Computed values

The (101) face of tetragonal Au4NiY5 (P4/mmm) (6.9 Å slab) was studied in HSE06, where its E_vac − EF equals 3.30 eV. The (010) face of monoclinic RuTaTi4 (C2/m) (6.7 Å slab) was studied in optB88-vdW, where its E_vac − EF equals 4.10 eV. A neutral Cs vacancy in CsRbLa2O4 (P-6m2) (32-atom cell) was studied in LDA, where its M_tot per cell equals 0.981 μB and its largest local spin magnetic moment μ_spin equals 0.083 μB. Within r2SCAN+SOC, the (100) face of tetragonal Cl4Cs2I2Nb (I4/mmm) (11.6 Å slab) (remark: doubtful: it includes the strain energy of another functional's geometry) is found to have a specific surface energy of 0.10 J/m². The (010) surface of LiLa2ReO6 (P21/c) (8.5 Å film) was studied in PBEsol (remark: doubtful: differences from other cells or methods may come from unequal k-meshes, smearings or other settings), where its largest local spin magnetic moment μ_spin equals 0.958 μB. The (10-10) surface of Ni2InGa2 (P-3m1) (11.0 Å film) was studied in r²SCAN, where its average nearest-neighbor distance equals 2.393 Å, its slab thickness d between the centres of the outermost atoms equals 9.608 Å and its shortest interatomic distance equals 2.331 Å. Within HSE06, the (10-11) face of hexagonal Be2Zr (P6/mmm) (9.2 Å slab) is found to have a calculated Eg of 0.00 eV. The (110) face of cubic CoHfMnNb (F-43m) (8.7 Å slab) was studied in optB88-vdW, where its magnetization M equals 0.39 Bohr magnetons per atom. A neutral W antisite on the Mo site in rhombohedral ordered ZrW0.5Mo1.5 (R-3m) (pure-element reservoirs, 24-atom supercell) was studied in r²SCAN, where its energy of formation equals 0.01 eV. Within PBEsol, rhombohedral CoCu (R-3m) is found to have a longitudinal sound velocity vl (polycrystalline) of 5.846 km/s, a polycrystalline transverse sound velocity of 3.076 km/s and a Debye characteristic temperature from elastic data of 462.6 K. CdTa2O6 (C2/m) was studied in LDA (remark: doubtful: it includes the strain energy of another functional's geometry), where its heat of formation equals -2.76 eV per atom. Rh4Ni5 (I4/mmm) was studied in r²SCAN, where its heat of formation equals 0.02 eV per atom.